crystal & space group & method & DOS within ~0.2 eV of EF [states/eV per atom] \\
\hline
orthorhombic Zr2TiN3 & No. 71 & DFT (LDA) & 0.392 \\